DFT results

| formula | symmetry | system | functional | magnetization M [μB/atom] |
|---|---|---|---|---|
| Cs2RuClBr5 | I4mm, no. 107 | - | PBEsol+SOC | 0.2 |
| MnIn | P6/mmm | -1% uniaxial strain along [11-20] | MS1 | 1.8 |
| CaMn2P2 | P21/m | - | MS0 | 0.9 |
| CoNi5Al2 | I4/mmm, no. 139 | - | r2SCAN+rVV10 | 0.4 |
| RbNiAsF6 | P3 | on the lattice of RbNiSbF6 | r2SCAN | 0.2 |
| Ce3GaN | Pm-3m, no. 221 | - | HISS | 0.6 |
| Li3RhO4 | Cmmm, no. 65 | +2% biaxial strain in the (010) plane, other dimensions held | r2SCAN | 0.0 |
| BaLaRuO4 | I4mm, no. 107 | - | HSE06 | 0.1 |